DFT results

crystal; system; method; remark; core-level N 1s binding energy (from the vacuum level of the adsorbate-free surface, calibrated to one measured line) [eV]; core-level N 1s binding-energy shift (relative to the substrate's own line) [eV]
bare AlN(101̄0) surface; "surface N atom (bonded to 3 Al, and to C of the adsorbate; level with the adsorbate-free surface's top heavy atom; one of 2 alike) beside reacted hexafluoroacetylacetone (enol) (split into C5H2F5O2 (on Al and N) and F (on Al)), coverage = 1.08/nm2"; HSE06 ΔSCF on r2SCAN+rVV10 geometries; "its lab check passed, but had no case like this; other products may be lower"; 402.61; 1.48